First-principles data

r2SCAN run on Ru2Al3 (space group I4/mmm), Os2Al3-type structure, in tension along [110], other stresses relaxed (remark: past the first instability in r2SCAN) finished: ε_trans along [001] at ε_axial = +10% = -2.0 %, ε_trans along [001] at ε_axial = +12.5% = -2.2 %, ε_trans along [001] at ε_axial = +15% = -2.4 %, ε_trans along [001] at ε_axial = +17.5% = -2.5 %, ε_trans along [001] at ε_axial = +20% = -2.5 %, ε_trans along [001] at ε_axial = +22.5% = -2.7 %
optB86b-vdW run on monolayer PtSSe on monolayer GaS, S-Pt-Se from the bottom, in AbbA BaC stacking, registry given bottom first, anions in caps, strained to a shared lattice constant a (remark: not checked against measurements) finished: VBM energy with the top-side vacuum level set to zero = -5.390 eV, E_CBM w.r.t. the vacuum above the top surface = -4.231 eV